compound & space group & method & cell volume per atom [Å3/atom] \\
\hline
Cd3MgS3Se & Amm2 & MACE-MPA-0+D3(BJ) (machine-learned potential) & 25.4 \\